WC gives NaAuCl₂ (P4/mmm) a bulk modulus B0 of 51 GPa.

DFT-PBEsol gives Ge₃C (P-4m2) a bulk modulus B0 of 106 GPa.

GFN1-xTB (tight binding) gives 1T-ZrSe₂ (P-3m1) (remark: doubtful: it relaxed to a cell whose proportions differ from the given one's by over 8%) a bulk modulus B0 of 41 GPa.

SevenNet-0 (machine-learned potential) predicts that Ti₃VC₄ (Pm-3m) has a bulk modulus B0 of 316 GPa.